crystal  case  theory  remark  result
cation-deficient wurtzite AlN with 4.17% of cation sites vacant to compensate Hf on 12.5% of cation sites  zero external stress, single Al40Hf6N48 SQS cell, lowest-lying free (unconstrained) switching path found, 48-f.u. cell  HSE06 on r2SCAN+rVV10 geometries  not checked against measurements  activation barrier for ferroelectric switching 66.6 meV per formula unit
an isolated pair of neutral Cl and Lu atoms  lowest electronic state found, relative to the separate atoms  scalar-relativistic CCSD(T)  not checked against measurements  E_int at R = 2 Å -4.192 eV
the reaction CH2C(CH)O* + O* → CH2C(C)O* + OH* on Ru(0001)  -  RPBE//rev-vdW-DF2  -  activation energy relative to the separately adsorbed reactants 1.52 eV
wurtzite AlN alloyed with Mg and Zr at 8.33% and 8.33% of the cation sites, respectively  (0001) film, in-plane biaxial strain -3%, a single quasi-random Al40Mg4Zr4N48 configuration  r2SCAN+rVV10  -  effective coordination number of N 3.9; mean bond length around N 1.888 Å